First-principles data

compound & symmetry & system & theory & remark & phonon frequency at 50% cumulative lattice thermal conductivity [THz] & cutoff phonon mean free path for 50% accumulation of κ_lat [nm] \\
\hline
3C-SiC & F-43m, No. 216 & H_i center, defect charge -1, conc. 1E20 cm-3, temp. 300 K, relaxation-time approx., w/o free-carrier scattering & PBEsol (partly with r2SCAN force constants) + T-matrix and Boltzmann transport & the same calculation in r2SCAN missed its lab check on dopants that give free carriers; the defect's scattering is probably a little low; may not be converged in the phonon mesh & 4.0 & 830 \\